Computed values

At the BEEF-vdW level, intermetallic V6OsCo in No. 200 shows a ΔEf of -0.23 eV/atom.
According to HSE06+D3(BJ), ReMo4S9Te in No. 8 (remark: doubtful: it includes the strain energy of another functional's geometry) has a ΔEf of -0.80 eV/atom.
According to DFT (PBEsol), intermetallic FeCoNi4 in No. 11 has a ΔEf of -0.03 eV/atom.
At the DFT (r2SCAN) level, CoAuSn2 in P-3m1 shows a ΔEf of -0.05 eV/atom.
According to MS0, V2Ti2O7 (vanadium titanium oxide) in No. 12 (remark: doubtful: it includes the strain energy of another functional's geometry) has a ΔEf of -2.97 eV/atom.
At the DFT (PBEsol) level, intermetallic PdCu5 in No. 189 shows a ΔEf of -0.04 eV/atom.
Experimentally, SrH2 (Pnma) has a formation enthalpy of -176.6 kJ/mol, or -0.60999 eV/atom (combustion or solution calorimetry). According to SevenNet-l3i5 (machine-learned potential), strontium hydride in No. 194 has a ΔEf of -0.48 eV/atom.
At the MACE-MPA-0 (machine-learned potential) level, CsAuTe in Cmcm shows a ΔEf of -0.72 eV/atom.
At the r²SCAN+rVV10 level, GePb5C5Sn in No. 25 shows a ΔEf of 1.17 eV/atom.
According to hybrid DFT (HSE06), Ti5Cu3Co2 in P3m1 (remark: doubtful: it includes the strain energy of another functional's geometry) has a ΔEf of 0.11 eV/atom.
According to DFT (PBEsol), Au3FeC6N6 in No. 162 has a ΔEf of 0.45 eV/atom.
At the DFT (LDA) level, Ge3Pb8C in No. 156 (remark: doubtful: it includes the strain energy of another functional's geometry) shows a ΔEf of 0.56 eV/atom.
At the DFT (PBEsol) level, Cd6SSe2Te3 in Pmm2 shows a ΔEf of -0.46 eV/atom.
According to GAM, lead zinc tungstate in No. 87 has a ΔEf of -1.33 eV/atom.
At the DFT (r2SCAN) level, WNbCN in No. 156 shows a ΔEf of -0.42 eV/atom.
According to DFT (PBEsol), Zn4P (zinc phosphide) in No. 221 has a ΔEf of 0.47 eV/atom.
Measurements on Cu3Au (Pm-3m) find a formation enthalpy of -26.8 kJ/mol (L12). At the hybrid DFT (HSE06) level, L12 Cu3Au in Pm-3m shows a ΔEf of -0.07 eV/atom.
According to rev-vdW-DF2, MgPb2I6 (magnesium lead iodide) in No. 12 has a ΔEf of -1.07 eV/atom.
At the DFT (PBEsol) level, intermetallic Cu7Sn3 in No. 12 shows a ΔEf of 0.07 eV/atom.
According to SevenNet-l3i5 (machine-learned potential), intermetallic CuNi in No. 51 has a ΔEf of 0.03 eV/atom.
According to DFT (LDA), HgZn4S3Se2 in Imm2 (remark: doubtful: it includes the strain energy of another functional's geometry) has a ΔEf of -0.63 eV/atom.
At the DFT (PBEsol) level, LaAlTiO5 (lanthanum aluminum titanium oxide) in No. 15 shows a ΔEf of -3.26 eV/atom.
According to WC, LaSn in Pm-3m has a ΔEf of -0.66 eV/atom.
At the SevenNet-l3i5 (machine-learned potential) level, GaAuAgBO4 in No. 82 shows a ΔEf of -1.15 eV/atom.